Calculated properties

Formula	Space group	Case	Functional	Largest local d moment surviving at long times in the paramagnet [μB]	Largest instantaneous d-electron local moment [μB]
VRh2Ga	I4/mmm	(100) surface, 7.8 Å film	PBEsol+DMFT	2.092	2.605
tetragonal FeNi5P	P4/mmm, #123	Co_Fe defect, 1 of 4 replaced	PBEsol+DMFT	2.750	2.912